Computed values

Zr<sub>3</sub>Ni<sub>4</sub>Si<sub>2</sub> (P-62m), (10-10) facet, 10.9-Å-thick slab by DFT (r2SCAN) → vacuum work function 3.81 eV
TaMo2Se6 (Cm), sheet, 1 layer by HSE06+D3(BJ) → vacuum work function 5.51 eV
Cu2In2Sb (C2/m), (110) surface, 10.5 Å film by BEEF-vdW → vacuum work function 4.50 eV
La<sub>5</sub>PSe<sub>4</sub> (I4/mmm), (110) facet, 9.0-Å-thick slab by HISS → vacuum work function 2.33 eV
Zr<sub>2</sub>NbBi (P4/mmm), (110) facet, 7.8-Å-thick slab by HSE03 → vacuum work function 4.05 eV
LaPd<sub>2</sub>Ga<sub>2</sub> (P4/nmm), (100) facet, 6.6-Å-thick slab by DFT (r2SCAN) → vacuum work function 3.75 eV
MoCo<sub>2</sub>Pt (I-4m2), (100) facet, 5.5-Å-thick slab by hybrid DFT (HSE06) → vacuum work function 4.50 eV
Hf<sub>2</sub>TiSe<sub>2</sub>Te<sub>4</sub>, Bi incorporated on the Te sublattice (BiTe) (next to 3 Hf) in a sheet, 1/12 substitution by WC → vacuum work function 5.05 eV
CaRh<sub>2</sub>GaGe (I4mm), (100) facet, 10.4-Å-thick slab by hybrid DFT (HSE06) → vacuum work function 4.00 eV
Mn<sub>4</sub>Fe<sub>2</sub>PtNi<sub>3</sub> (P4mm), (110) facet, 4.0-Å-thick slab by hybrid DFT (HSE06) → vacuum work function 3.95 eV
MgLa<sub>2</sub>Y (P4mm), (110) facet, 10.4-Å-thick slab by BLYP → vacuum work function 1.87 eV
YAu<sub>2</sub>In, (110) film, around 7 Å in thickness by hybrid DFT (HSE06) → vacuum work function 3.83 eV